Simulation summary

formula  symmetry  case  functional  remark  formation enthalpy [eV]
Ta3Ir5  Cmmm, No. 65  neutral Ir-site vacancy (V_Ir) (site 1 of 3), 32-atom cell, Ir-rich  hybrid DFT (HSE06)  doubtful: it includes the strain energy of another functional's geometry  2.37
Sr2Zn3Al4Si  P-4m2, No. 115  neutral H interstitial (H_i), 30-atom cell, from the pure elements  PET-OMat-S (machine-learned potential)  -  0.22
Ba2CuN2  I4/mmm, No. 139  neutral B interstitial (B_i), 25-atom cell, from the pure elements  DFT (PBEsol)  -  -2.51
BaSr3Pd  I4mm, No. 107  neutral interstitial Ba (Ba_i), 25-atom cell, from the pure elements  DFT (r2SCAN)  -  1.57
PdAu7Ag4  P-1, No. 2  neutral Ag on the Au site (Ag_Au) (site 4 of 4), 24-atom cell, from the pure elements  hybrid DFT (HSE06)  doubtful: it includes the strain energy of another functional's geometry  -0.04
HfRhAs  Pnma, No. 62  neutral B interstitial (B_i), 24-atom cell, from the pure elements  AM05  doubtful: it includes the strain energy of another functional's geometry  2.41
Mg2Zn4S3Se3  Cm, No. 8  neutral Zn-site vacancy (V_Zn) (site 4 of 4), 24-atom cell, from the pure elements  DFT (r2SCAN)  doubtful: it includes the strain energy of another functional's geometry  3.99
Ba3HfFe2O9  P-3m1, No. 164  neutral Ba-site vacancy (V_Ba) (site 1 of 2), 30-atom cell, from the pure elements  DFT (PBEsol)  doubtful: two programs disagree under PBEsol  8.18
Ca7Sn2GeN2  Cmmm, No. 65  neutral Ca-site vacancy (V_Ca) (site 2 of 4), 24-atom cell, from the pure elements  DFT (r2SCAN)  -  2.81
LaAuS2  Pc  neutral S interstitial, 32-atom cell, from the pure elements  DFT (PBEsol)  -  -0.08
In3Ga3As4Sb2  Pmm2, No. 25  neutral Sb on the Ga site (Sb_Ga) (site 1 of 3), 24-atom cell, from the pure elements  DFT (r2SCAN)  -  2.06
PtAuBi6  C2/m, No. 12  neutral Au-site vacancy (V_Au), 32-atom cell, from the pure elements  AM05  doubtful: it includes the strain energy of another functional's geometry  0.62
In3GaAl4As8  Pm  neutral In-on-Al antisite (site 2 of 4), 32-atom cell, from the pure elements  optB88-vdW  doubtful: it includes the strain energy of another functional's geometry  0.99
MgTi2Pd9  P4/mmm, No. 123  neutral Pd-site vacancy (V_Pd) (site 3 of 4), 48-atom cell, from the pure elements  DFT (r2SCAN)  -  1.85
AlSi2O6  C222, No. 21  neutral Al-site vacancy (V_Al), 36-atom cell, from the pure elements  BLYP  doubtful: it includes the strain energy of another functional's geometry  14.65
ZrTiGe4O12  C2, No. 5  neutral Ge-site vacancy (V_Ge) (site 1 of 2), 36-atom cell, from the pure elements  hybrid DFT (HSE06)  doubtful: it includes the strain energy of another functional's geometry  10.24
BaCaBiBr  R-3m  neutral Bi vacancy, 32-atom cell, from the pure elements  DFT (r2SCAN)  -  4.07
Mg4LaGa3  P4/mmm, No. 123  neutral Ga-site vacancy (V_Ga) (8-fold site), 32-atom cell, from the pure elements  PET-OMAD-S (machine-learned potential)  -  1.07
YScInN3  Imm2, No. 44  neutral In-site vacancy (V_In), 30-atom cell, from the pure elements  DFT (r2SCAN)  doubtful: it includes the strain energy of another functional's geometry  5.28
Ti2Mo2S7Te  P3m1  neutral Mo-on-Ti antisite (6-fold site), 36-atom cell, from the pure elements  r²SCAN+D3(BJ)  -  1.69
PdAu7  Fm-3m, No. 225  neutral interstitial Pd (Pd_i), 32-atom cell, Pd-rich  r²SCAN+SOC  doubtful  3.87
In3Ga2P2Sb3  C2, No. 5  neutral Ga-site vacancy (V_Ga), 30-atom cell, from the pure elements  DFT (r2SCAN)  -  3.06
TaRu3B  Pm-3m, No. 221  neutral B-site vacancy (V_B), 35-atom cell, from the pure elements  PET-OMAD-S (machine-learned potential)  -  0.04
Ca2AgIn  Fm-3m  neutral Ag-on-In antisite, 32-atom cell, from the pure elements  DFT (r2SCAN)  -  0.48